Simulation summary

Formula & Space group & Case & Functional & Volumetric strain [%] \\
\hline
tetragonal OPd & P42/mmc & pressure: 5 GPa & GGA-PBEsol & -2.657 \\